First-principles data

Within CAM-B3LYP+SOC, BaSrCa2Sn2 (Pmn21) is found to have a bulk modulus B of 32 GPa.
Within PET-OMat-S (machine-learned potential), Sc2InAlN4 (C2/m) is found to have a bulk modulus B of 193 GPa.
Within PBEsol, Sc3Se2Te2 (C2/m) is found to have a bulk modulus B of 50 GPa.
Mo7Ge (Pm-3) was studied in PBEsol, where its bulk modulus B equals 260 GPa.
Within HSE12s, Ni2CuIn (P4/mmm) is found to have a bulk modulus B of 141 GPa.
BaAg2S2 (P-3m1) was studied in PBEsol, where its bulk modulus B equals 62 GPa.
LaScSbTe (R3m) was studied in MACE-MPA-0 (machine-learned potential), where its bulk modulus B equals 55 GPa.
Within PET-MAD-S 1.6 (machine-learned potential), Be2Mg2STe3 (Pmm2) is found to have a bulk modulus B of 48 GPa.